Calculated properties

When orthorhombic CdS2Se2Zn3 [Cmm2, no. 35] (+0.8% biaxial strain in the (100) plane) is calculated with PBEsol, the electron effective mass is 0.11 m_e.
When rhombohedral InTl [R-3m, no. 166] is calculated with PBEsol, the volume is 26.7 Å³/atom.